{"compound": "EuHfF7", "space_group": "P21", "method": "GGA-PBEsol", "calculated gap of the bands other than 4f in the Hubbard-I limit [eV]": 7.00}